Calculated properties

Task: estimate the DFT-HSE06 result for Ti on Hf's site next to interstitial H in monoclinic HfO2 (space group P21/c) (in its lowest form at each charge) (remark: the pair may not be bound; the supercell may bias an open shell's anisotropy; not checked against measurements).
Answer: ΔE^f (q = -2, E_F = E_v, hydrostatic, ΔV/V_0 = -1.5%) 63 meV, ΔE^f (q = -2, E_F = E_v, hydrostatic, ΔV/V_0 = +1.5%) -23 meV, ΔE_form (+2% biaxial strain, (001) plane, q = -2, E_F at VBM) -164 meV, ΔE_f (q = -2, E_F = E_VBM) at -1% strain under uniaxial stress along [100] 107 meV and ΔE_f (q = -2, E_F = E_VBM) at +1% strain under uniaxial stress along [100] -100 meV

Q: What does DFT-HSE06 give for F_O in a-In2O3 (in place of an O atom that was bonded to four In atoms at 2.15, 2.17, 2.20 and 2.33 Å) (remark: a learned potential made the glass; not checked against measurements; one site in one model)?
A: The V_O filling energy per ½F2 (charge 0 vacant, +1 occupied, ε_F at the CBM, negative if energy is released) is -4.32 eV and the V_O filling energy per ½F2 (charge +2 vacant, +1 occupied, ε_F at the CBM, negative if energy is released) is -3.82 eV.

Q: What does r2SCAN with spin–orbit coupling give for Pt5AgP (space group P4/mmm) (relaxed using the r2SCAN functional) (remark: the lattice has imaginary phonons at 295 K in one or more functionals)?
A: The (ρ₀λ)_a, constant mean free path is 10.5 ×10⁻¹⁶ Ω m², the resistivity–mean free path product for transport along c, constant-λ approximation is 11.3 ×10⁻¹⁶ Ω m² and the resistivity-mean free path product ρλ in the constant-λ approximation (from the orientationally averaged conductivity) is 10.8 ×10⁻¹⁶ Ω m².

Task: estimate the PBE0-D3(BJ)//ωB97X-D3(BJ) result for the gas-phase ion-pair formation e⁻ + Ru(C6H6)(cod) → Ru(C6H6)⁻ + cod⁺ + e⁻ (cod: 1,5-cyclooctadiene) (remark: not checked against measurements).
Answer: reaction threshold energy from thermochemistry at 0 K 11.51 eV